{"formula": "NaLaHf2O6", "sg": "Cmmm", "xc": "PBEsol+U", "remark": "doubtful", "effective mass of electrons [m₀]": 0.83}